[HISS] Pt5Sn in C2/m, (100) surface, 12.5 Å film (remark: doubtful: it includes the strain energy of another functional's geometry): E_surf = 1.9 J/m²
[DFT-PBEsol] Co2Pt2NiAl in P4mm, (110) surface, 7.6 Å film: density of electronic states g(E) within roughly 0.2 eV on either side of the Fermi level = 1.184 states/eV per atom, maximum site-projected spin moment = 2.039 μ_B